DFT results

cubic perovskite rubidium calcium hydride
functional: DFT (PBEsol)
remark: without LO-TO splitting
top zone-centre optical mode: 1135 cm⁻¹

RuPt (space group R-3m)
functional: PBEsol+DMFT
long-time d-shell moment in the paramagnet (maximum over sites): 0.116 μB
maximum equal-time d-shell moment: 1.603 μB
quasiparticle mass enhancement 1/Z: 1.120